{"compound": "Mn2Pd2Ni3", "space_group": "C2/m", "method": "DFT-PBEsol", "mass per unit volume [g/cm^3]": 9.482, "average nearest-neighbor distance ⟨d_NN⟩ [Å]": 2.519, "a [Å]": 8.374, "unit-cell parameter b [Å]": 3.662, "lattice constant c [Å]": 5.739, "conventional unit-cell parameter β [deg]": 96.86}
{"compound": "TaVO5", "space_group": "Pmc21", "system": "+4.5% biaxial strain in the (001) plane", "method": "DFT-HSE06", "calculated band-gap energy [eV]": 2.64}
{"compound": "Ga4Al4P5As3", "space_group": "Pmm2", "system": "under 2 GPa pressure", "method": "DFT-r2SCAN", "strong-absorption edge at α = 10 × 10⁴ cm⁻¹ [eV]": 3.084, "reflectance at 589 nm [%]": 29.03, "n(589 nm)": 3.335, "extinction coefficient at 589 nm": 0.050, "n(193 nm)": 1.706, "extinction coefficient at 193 nm": 2.931}
{"compound": "Hf5Pt3", "space_group": "P-4m2", "method": "MS-B86bl", "DOS within ~0.2 eV of E_F [states/eV per atom]": 0.680}
{"compound": "Cu3FeS4", "space_group": "I-42m", "method": "DFT-PBEsol", "E_form [eV atom⁻¹]": -0.32}
{"compound": "MgCuZn2Se4", "space_group": "I-42m", "system": "-1% [100] uniaxial strain", "method": "DFT-PBEsol", "E_strained − E_unstrained [meV/atom]": 0.172, "applied uniaxial stress (σ > 0 for tension) [GPa]": -0.196}
{"compound": "Co2Pd2Cu", "space_group": "I4mm", "method": "DFT-PBEsol", "remark": "without LO-TO splitting", "maximum zone-center phonon frequency (no LO-TO splitting) [cm-1]": 276}
{"compound": "HfTi4MoSi4", "space_group": "P4/m", "method": "LDA+SOC", "DOS within ~0.2 eV of E_F [states/eV per atom]": 0.489}